Simulation summary

- Y₂RhPd in Fm3̄m, No. 225, (110) surface plane: r²SCAN surface formation energy 1.17 J/m2
- bismuthyl chloride in R3̄m, No. 166, (101̄7) surface plane: r²SCAN+rVV10 surface formation energy 0.19 J/m2
- LaMgAl in Pnma, No. 62, (201) surface plane: r²SCAN surface formation energy 0.97 J/m2
- YAu₂Si₂ in I4/mmm, No. 139, (112) surface plane: r²SCAN surface formation energy 1.05 J/m2
- SrSn in Cmcm, No. 63, (010) surface plane: PBE surface formation energy 0.35 J/m2
- Heusler ScCu₂In in Fm3̄m, No. 225, (110) surface plane: r²SCAN surface formation energy 1.45 J/m2
- YZrRh2 in Fm-3m, (331) surface: r²SCAN surface formation energy 1.45 J/m2
- CePt₃ in Pm3̄m, No. 221, (221) surface plane: r²SCAN surface formation energy 1.65 J/m2
- Nb₂OsIrSn₂ in R3m, No. 160, (011̄2) surface plane: r²SCAN surface formation energy 1.81 J/m2
- geikielite (magnesium metatitanate), (011̄2) surface plane: r²SCAN surface formation energy 1.34 J/m2
- YMgPt₂ in Fm3̄m, No. 225, (111) surface plane: r²SCAN surface formation energy 1.21 J/m2
- YScPd₂ in Fm3̄m, No. 225, (111) surface plane: r²SCAN surface formation energy 1.31 J/m2
- ThRu2 in Fd-3m, (100) surface, another cut: r²SCAN surface formation energy 2.02 J/m2
- TaIr₃B in Pm3̄m, No. 221, (100) surface plane: r²SCAN surface formation energy 0.53 J/m2
- Ti₂MoAl in I4/mmm, No. 139, (114) surface plane: r²SCAN surface formation energy 2.26 J/m2
- ScBeB in P6₃/mmc, No. 194, (112̄2) surface plane: r²SCAN surface formation energy 2.20 J/m2
- La₃Mg in Pm3̄m, No. 221, (100) surface plane: r²SCAN surface formation energy 0.82 J/m2
- NaNdS₂ in R3̄m, No. 166, (101̄7) surface plane: r²SCAN surface formation energy 0.52 J/m2
- ScPd₂Si₂ in I4/mmm, No. 139, (103) surface plane: r²SCAN surface formation energy 1.35 J/m2
- Re₄CoSi in I422, No. 97, (211) surface plane, spin-unpolarized: r²SCAN surface formation energy 3.12 J/m2
- LaZn2Al2 in I4/mmm, (112) surface: r²SCAN surface formation energy 1.18 J/m2
- NbZn in P4/mmm, No. 123, (101) surface plane: r²SCAN surface formation energy 2.12 J/m2
- LuPtP in P-6m2, (10-10) surface: r²SCAN surface formation energy 1.63 J/m2
- YCuSn in P63mc, (10-13) surface: r²SCAN surface formation energy 1.34 J/m2